Calculated properties

* amorphous In-Ga-O with In:Ga = 1:2, hydroxyl's O at interstitial H (charge +1): r²SCAN ΔSCF (remark: a learned potential made the glass; without the cell's charged background, about 0.2 eV higher per unit of positive charge; some sites aren't minima in HSE06; some sites include a lasting rearrangement of the glass) core-level O 1s binding-energy shift (relative to its element's mean in the defect-free film, mean over the 4 sites where it's bonded to 1 In and 2 Ga) 1.37 eV
* pre-reaction complex of the gas-phase protolysis InFI2 + HI → InI3 + HF, calculated as a singlet: ωB97M-V//ωB97X-D3(BJ) (remark: not checked against measurements) enthalpy at 298 K relative to the separated reactants -32.7 kJ/mol
* OH-terminated α-cristobalite SiO2(101) with 4.9 single Si-OH groups per nm², band of the O-H stretch of weakly hydrogen-bonded OH bonded to Si and Y (one mode per cell) at the reacting site after the step Y-O-H* + HfCl4 → Y-O-HfCl3* + HCl (earlier: YCp3 binds at O-H and loses Cp as CpH, then H2O replaces the grafted group's Cp with OH, releasing CpH (twice)), cell covering 1.6 square nanometres: r²SCAN+rVV10 (remark: such values missed their lab check in r2SCAN+rVV10; one OH had gained or lost an atom beforehand, which the equation doesn't show; the product may have lower forms) harmonic wavenumber 3631 cm-1, harmonic wavenumber with D in place of H 2646 cm-1
* intergranular diffusion of Al along the Σ9 (114)[1-10] symmetric tilt boundary in fcc Cu: DFT-PBEsol (remark: the same calculation in r2SCAN missed its lab check) energy of the substitutional Al above the most stable state of Al there 0.00 eV, energy of the pair of substitutional Al and a vacancy on Cu sites above the most stable state of Al there 0.95 eV, energy of the Al interstitial or interstitialcy above the most stable state of Al there 1.82 eV
* the aqueous cleavage of the Al-N bond of Al(OH)F(H2O)-NHAl(OH)2(H2O) (a cluster model of AlN) by acid hydrolysis with H3O⁺, 3 further explicit waters, etchant at 1 mol/L, hydrolysis: r²SCAN-D4/SMD//B3LYP-D4 (remark: this method missed its lab check; the change with temperature is unreliable; the metal has fewer neighbors than in many solids, so may react far more easily than its film; the metal may hold too few waters; ωB97M-V's barriers on metals are below measured ones; forms with a further bridge, which can be much lower, were left out) log10 of the Eyring rate per bond in s⁻¹ (80 °C, 1 mol/L of etchant) 2.9, log10 of the Eyring rate per bond in s⁻¹ (160 °C, 1 mol/L of etchant) 4.7
* iridium monosilicide in No. 62, Re substituting for Si, chemical-potential range limited by precipitation of the pure elements or by vacancies forming spontaneously, without other compounds as competing phases: RPBE on r²SCAN geometries (remark: not checked against measurements) solution energy (Ir-rich, Re from bulk Re) 1.58 eV, solution energy (Si-rich, Re from bulk Re) 2.91 eV
* Mn-doped stepped Ru(10-15) (one dopant atom on the Ru site 0.8 Å below the surface): rev-vdW-DF2 height of Mn above the clean surface's top atoms -0.73 Å, displacement of Mn from the lattice site 0.03 Å, distance from Mn to the nearest Ru 2.59 Å, Bader charge of Mn 0.52 e, largest displacement of a host atom 0.03 Å
* W(CO)6 adsorbed on fluorinated β-Ga2O3(010), with 2.9 terminal F and 8.7 bridging F per nm², coverage 0.73 per nm², intact: r²SCAN+rVV10 (remark: the surface is metastable, as it has a lower form) net Bader charge on the adsorbate 0.06 e, vacuum level shift on adsorption -0.87 eV
* tin-doped ZrO2 in the polar Pca2_1 phase, Sn on 6.25% of cation sites, single-domain (001) epitaxial film at -2% in-plane biaxial strain, single Zr30Sn2O64 SQS, 1 ∥ long axis, 3 ∥ polarization defined relative to the fluorite phase: DFT (r2SCAN) (remark: not checked against measurements) piezoelectric constant d33,f of a clamped film (along its normal) -2.56 pm/V
* AuAl2 in Fm-3m, dissolved Ag, rich limits set by the pure elements or spontaneous vacancies, ignoring other compounds: optB86b-vdW on r²SCAN geometries (remark: the same calculation in r2SCAN missed its lab check) equilibrium activation energy of diffusion by Al vacancies, from its most stable site (Au-rich) 1.90 eV, equilibrium activation energy of diffusion by Al vacancies, from its most stable site (Al-rich) 3.53 eV
* a-In–Ga–Zn–O with cation ratio In:Ga:Zn = 3:1:1, O atom (bonded to 2 In and 1 Zn; to 3 In and 1 Zn without the defect; 1.72 Å from the defect) at an O vacancy (charge +2; the missing O was bonded to 2 In, 1 Ga and 1 Zn; nearest metals Zn at 2.3 Å, In at 2.5 Å, In at 2.7 Å, Ga at 2.9 Å and In at 3.1 Å): LAK on r²SCAN geometries (remark: such values missed their lab check; a learned potential made the glass; the sign means little, as η is near 1) quadrupole coupling C_Q of ¹⁷O 2.48 MHz
* silicon, substitutional Au atom neighboring a substitutional Te atom, charge +1, spin 1, about C3v symmetry, nucleus: Si with 4 Si at 2.32 to 2.36 Å, 3.69 Å from the atom with the most spin, mean of 3 alike: DD-PBE0 on HSE06 geometries (remark: the ground state is unsure) net spin on the atom (in its Voronoi cell) 0.010 electrons
* an extra Sr atom in organosilicate glass (SiCOH) with one methyl group to three Si, charge +2, mean over cells: r²SCAN+rVV10 on r²SCAN geometries (remark: not checked against measurements; the glass is a bond-switching model) barrier to migrate 10 Å from its lowest site 1.25 eV
* transition state for gas-phase ligand exchange between SiF4 and BCl3 to give SiClF3 and BCl2F, S = 0 pathway: ωB97X-D3(BJ) Si-F distance (breaking bond) 1.80 Å, Si-F Mayer bond order (breaking bond) 0.65, B-Cl distance (breaking bond) 1.93 Å, B-Cl Mayer bond order (breaking bond) 0.84, Si-Cl distance (forming bond) 2.31 Å, Si-Cl Mayer bond order (forming bond) 0.68
* gaseous Zn(dmp)2, name: bis(3-dimethylaminopropyl)zinc: binary-encounter-Bethe (BEB) theory on G0W0 levels//ωB97X-D3(BJ) (remark: this method missed its lab check) peak total electron-impact ionization cross section 37.2 Å²
* GaF3(01-12) at its fivefold site, ligand transfer F* + GeCl4 → Cl* + GeFCl3, which hands Cl to a top Ga atom (originally bonded to 5 F), 2.01 nm² cell: transition-state theory on HSE06-D3(BJ)//r²SCAN+rVV10 (remark: r2SCAN+rVV10 missed its lab check on barriers; the products lie above the transition state; this method's largest rise lies between other states) log10 of the rate of crossing the barrier in s⁻¹ (from the gas at 1 Torr, per free site, 150 °C) 4.5, log10 of the rate of crossing the barrier in s⁻¹ (from the gas at 1 Torr, per free site, 250 °C) 3.7, log10 of the rate of crossing the barrier in s⁻¹ (from the gas at 1 Torr, per free site, 350 °C) 3.2, log10 of the rate constant of crossing the barrier in s⁻¹ (from the adsorbed state, 150 °C) 8.9, log10 of the rate constant of crossing the barrier in s⁻¹ (from the adsorbed state, 250 °C) 9.5, log10 of the rate constant of crossing the barrier in s⁻¹ (from the adsorbed state, 350 °C) 9.8
* perovskite BaTiO3 with 1 Zn for Ti and 2 Ta for Ti in 8 formula units, lowest arrangement found, stress-free, space group Cm, pseudocubic axes a ≤ b ≤ c, single domain at 0 K and fixed strain: DFT (LDA) (remark: the same calculation in r2SCAN+rVV10 missed its lab check; the cell is polar, so this may be a frozen ferroelectric's response) permittivity between fields of ±1 MV/cm (along c) 63.9, polarization induced by 1 MV/cm (along c, in the stiffer sense) 5.24 μC/cm², energy density stored at 1 MV/cm (along c, in the stiffer sense) 2.53 J/cm³, polarization induced by 1 MV/cm (along c, in the softer sense) 5.90 μC/cm², energy density stored at 1 MV/cm (along c, in the softer sense) 2.95 J/cm³
* rearranged form of amorphous Si3N4 with F and NH, one impact of a neutral 50 eV Ar atom, incident at 75° from the normal, on a line that passes 1.95 Å from F 0.4 Å below the top and 1.99 Å from H 0.7 Å above the top, slab at 0 K, depths below the host's highest atom, negative above it: r²SCAN molecular dynamics (remark: one trajectory, not a mean; a learned potential made the glass) kinetic energy of the slab (at 168.6 fs) 2.55 eV, kinetic energy of the slab (at 249.6 fs) 1.62 eV
* zinc-blende boron nitride, Mg substituting for B, ground-state configuration in each charge state: hybrid DFT (HSE06) (remark: not checked against measurements) lowest principal value of the elastic dipole (positive if it expands the crystal) (charge +1, Fermi level at the valence band top) 23.1 eV, middle principal value of the elastic dipole (positive if it expands the crystal) (charge +1, Fermi level at the valence band top) 23.9 eV, highest principal value of the elastic dipole (positive if it expands the crystal) (charge +1, Fermi level at the valence band top) 28.3 eV
* missing oxygen atom near the interface of o-Hf0.5Zr0.5O2(100) on a-Al2O3, 1.3 Å into the amorphous Al2O3 from interface 1, total charge 0, reaction: the O vacancy + H2 → 2 H on its cations: DFT (r2SCAN) (remark: one path at one site in one model; the H2 is bound to the site; not checked against measurements) energy of the transition state relative to the neutral site alone and H2 in the gas 1.53 eV, energy of the final state relative to the neutral site alone and H2 in the gas -0.64 eV
* complex of one aluminum vacancy and 3 hydrogen atoms near the a-Al2O3/a-InGaZnO4 interface, 1.8 angstroms inside the Al2O3 (amorphous) from interface 1: DFT (r2SCAN) (remark: one site in one model; shallow levels aren't counted) stable charge across the gap of amorphous InGaZnO4 0.00 e
* reaction Me-amd* → CH3NC(CH3)NCH2* + H* on Al-terminated NiAl(100), Me-amd: N,N'-dimethylacetamidinate: r²SCAN+rVV10//rev-vdW-DF2 (remark: the same calculation in rev-vdW-DF2 missed its lab check) activation barrier from the adsorbed reactant 0.67 eV
* HfSiO4 in I41/amd, La on Hf's site next to interstitial H, charge -1, spin 1/2, about C1 symmetry: r²SCAN on HSE06 geometries (remark: this charge is never the stable one) net spin on all the H atoms 0.59 electrons, net spin on all the Hf atoms 0.02 electrons, net spin on all the La atoms 0.00 electrons, net spin on all the O atoms 0.40 electrons, net spin on all the Si atoms 0.00 electrons
* gallium nitride, In substituting for Ga neighboring a vacant N site, ground-state configuration in each charge state: DD-r²SCAN (remark: not checked against measurements) lowest principal value of the elastic dipole (positive if it expands the crystal) (charge +2, Fermi level at the valence band top) 9.6 eV, middle principal value of the elastic dipole (positive if it expands the crystal) (charge +2, Fermi level at the valence band top) 13.9 eV, highest principal value of the elastic dipole (positive if it expands the crystal) (charge +2, Fermi level at the valence band top) 17.0 eV